Computed values

- silanol-terminated SiO2(101) in the α-cristobalite structure, αOH = 4.9 OH/nm² (single silanols only), reaction O-SiH(NMe2)2* + OH → O-Si(NMe2)2(OH)* + H (ligand's substitution by a radical; following O-H* + SiH(NMe2)3 → O-SiH(NMe2)2* + HNMe2; the grafted Si is bonded to one O of the surface), surface supercell of 1.63 nm²: ωB97M-V//r2SCAN+rVV10 (remark: not checked against measurements; a higher saddle may lie on the way; depends on whether the radical takes a hydrogen bond; the surface has already gained unpaired spins) activation barrier (from the adsorbed state) -0.07 eV